Simulation summary

We ran optPBE-vdW on BeAlSiP3 (space group Cc) and found that its hole conductivity effective mass (directional harmonic mean) is 0.439 mₑ.
When Li2ThSnSe4 (space group P2/m) is calculated with MGGAC (remark: doubtful), the hole conductivity effective mass (directional harmonic mean) is 0.647 mₑ.
We ran PBEsol+D3 on K4AuHCl2 (space group P2/m) (remark: doubtful) and found that its hole conductivity effective mass (directional harmonic mean) is 2.693 mₑ.
We ran vdW-DF2 on P2Te2S (space group R-3m) and found that its hole conductivity effective mass (directional harmonic mean) is 0.380 mₑ, its G_VRH is 16.35 GPa, its aggregate Young's modulus Y (VRH) is 41.02 GPa, its elastic stiffness coefficient c11 is 88.43 GPa, its elastic stiffness coefficient c12 is 17.50 GPa and its elastic stiffness coefficient c13 is 11.94 GPa.
We ran N12 on Sr2SnTe3Se (space group Ama2) (remark: doubtful) and found that its hole conductivity effective mass (directional harmonic mean) is 0.432 mₑ.
We ran HLE17 on HfSi2C3 (space group Pmm2) and found that its hole conductivity effective mass (directional harmonic mean) is 1.075 mₑ.
We ran WC on CsBi2F7 (space group Cmmm) and found that its hole conductivity effective mass (directional harmonic mean) is 0.752 mₑ.
When HfTi3N4Br4 (space group Pm) is calculated with HSE06+D3(BJ), the hole conductivity effective mass (directional harmonic mean) is 0.913 mₑ, the G_VRH is 29.69 GPa, the aggregate Young's modulus Y (VRH) is 77.41 GPa, the largest normal-mode wavenumber at the simulation cell's Brillouin-zone center is 755.0 cm-1, the energy relative to the composition-weighted average of TiNBr and HfNBr in their R-3m forms is 15.99 meV/atom and the Poisson's ratio from the Hill-averaged bulk and shear moduli is 0.304.
When Na2AcYTe2S2 (space group P2/m) is calculated with HSE (remark: doubtful), the hole conductivity effective mass (directional harmonic mean) is 0.542 mₑ.
When Mg3BeP2N6 (space group P1) is calculated with GLLB-SC, the hole conductivity effective mass (directional harmonic mean) is 1.628 mₑ.
We ran r²SCAN on CuGaC4PN3 (space group R3m) (remark: doubtful) and found that its hole conductivity effective mass (directional harmonic mean) is 3.216 mₑ.
When YSc2In3S6 (space group C2/m) is calculated with GGA-PBEsol, the hole conductivity effective mass (directional harmonic mean) is 0.259 mₑ, the G_VRH is 29.59 GPa, the aggregate Young's modulus Y (VRH) is 74.60 GPa, the Poisson's ratio from the Hill-averaged bulk and shear moduli is 0.260 and the longitudinal wave velocity of the polycrystalline aggregate is 4.559 km s⁻¹.
We ran r²SCAN+D3(BJ) on Cu2B2STe2Se (space group C2) and found that its hole conductivity effective mass (directional harmonic mean) is 0.306 mₑ.
We ran GGA-PBEsol on Au2SnS2Se (space group Cmc21) and found that its hole conductivity effective mass (directional harmonic mean) is 1.013 mₑ, its G_VRH is 6.68 GPa, its aggregate Young's modulus Y (VRH) is 17.38 GPa, its Poisson's ratio from the Hill-averaged bulk and shear moduli is 0.300 and its longitudinal wave velocity of the polycrystalline aggregate is 1.825 km s⁻¹.
When Mg3CdO4 (space group C2/m) is calculated with r²SCAN, the hole conductivity effective mass (directional harmonic mean) is 1.232 mₑ.
When Li2Ga2SeSTe2 (space group P1) is calculated with mBJ, the hole conductivity effective mass (directional harmonic mean) is 0.643 mₑ.
We ran GGA-PBEsol on MgCd4Se5 (space group I-4m2) and found that its hole conductivity effective mass (directional harmonic mean) is 0.221 mₑ, its G_VRH is 15.23 GPa, its aggregate Young's modulus Y (VRH) is 41.56 GPa, its elastic stiffness coefficient c11 is 77.00 GPa and its elastic stiffness coefficient c12 is 32.29 GPa.
We ran HLE17 on Li2InGaS4 (space group I-4) and found that its hole conductivity effective mass (directional harmonic mean) is 0.951 mₑ.
When Al2Ga2TeSSe4 (space group Pm) is calculated with LDA (remark: doubtful), the hole conductivity effective mass (directional harmonic mean) is 0.551 mₑ.
We ran optPBE-vdW on K2SnBr4 (space group C2/m) (remark: doubtful: it relaxed to a cell whose proportions differ from the given one's by over 8%) and found that its hole conductivity effective mass (directional harmonic mean) is 1.298 mₑ, its G_VRH is 7.09 GPa, its aggregate Young's modulus Y (VRH) is 18.50 GPa, its Poisson's ratio from the Hill-averaged bulk and shear moduli is 0.304 and its longitudinal wave velocity of the polycrystalline aggregate is 2.691 km s⁻¹.
We ran r²SCAN on Cs5NaH4F2 (space group Cmmm) and found that its hole conductivity effective mass (directional harmonic mean) is 0.934 mₑ and its largest normal-mode wavenumber at the simulation cell's Brillouin-zone center is 720.8 cm-1.
When Ga2Al3P2As3 (space group R3m) is calculated with r²SCAN, the hole conductivity effective mass (directional harmonic mean) is 0.245 mₑ.
We ran SG4 on CsAlTe2 (space group I4/mcm) and found that its hole conductivity effective mass (directional harmonic mean) is 0.505 mₑ, its G_VRH is 10.28 GPa, its aggregate Young's modulus Y (VRH) is 25.81 GPa, its elastic stiffness coefficient c11 is 29.21 GPa and its elastic stiffness coefficient c12 is 10.16 GPa.
When Mg2SnGeN4 (space group Pc) is calculated with r²SCAN+D3(BJ)-ATM, the hole conductivity effective mass (directional harmonic mean) is 0.562 mₑ.